DFT results

crystal & space group & theory & remark & alloy formation enthalpy from the C2/m parent compounds La2Cu2O5 and Lu2Cu2O5 [meV/atom] \\
\hline
LaLuCu2O5 & Cm & WC & doubtful: it includes the strain energy of another functional's geometry & 12.77 \\